When a Zr-for-Sc substitution (Zr_{Sc}) (site 3 of 3) in ordered Sc₀.₃₇₅In₀.₂₅Al₀.₃₇₅N in R3m (Zr doping level: 16.7%) is calculated with EV93 (remark: doubtful), the net spin moment of the cell is 0.261 μB and the largest spin moment on one atom is 0.109 μB. We ran r2SCAN+D3(BJ) on neutral interstitial O (Oᵢ) in ordered Zr₀.₂Ti₀.₈S₂ in P-3m1 (vs. pure elements, 45 atoms/cell) and found that its formation energy is -0.9 eV. When neutral interstitial Cu (Cuᵢ) in KHO in P2₁/c (vs. pure elements, 24 atoms/cell) is calculated with WC, the formation energy is 4.0 eV. We ran PET-MAD-S 1.6 (machine-learned potential) on a neutral Zn-on-Sc antisite defect (Zn_{Sc}) (next to 4 Al, 3 Pd and 1 Zn) in Sc₄PdZnAl₂ in R-3m (vs. pure elements, 32 atoms/cell) and found that its formation energy is 0.9 eV. When ordered Cd₀.₂Hg₀.₂Mg₀.₆Se in Cm is calculated with HSE, the computed band gap is 1.5 eV. When Fe substituting for Co (next to 9 Co and 3 Cu) in Co4Ag5Cu3 in P3m1 (8.33% Fe) is calculated with GGA-PBEsol, the density of states within about 0.4 eV of the Fermi level is 0.695 states/eV per atom, the spin polarisation near the Fermi level is -54.16 %, the net spin moment of the cell is 21.62 μB and the largest spin moment on one atom is 2.777 μB. We ran HSE on a Ti-for-La substitution (Ti_{La}) (8-fold site) in monoclinic lanthanum oxyorthosilicate (1 of 8 replaced) (remark: doubtful: the result may have an error that comes from the set-up or the analysis) and found that its mean distance from the doped site to its 8 nearest neighbours is 2.409 Å. When a film with its surfaces parallel to the (0001) planes of Li₂NiO₂ (~10 Å thick) is calculated with LDA+U, the magnetic moment is 0.4 μB per atom.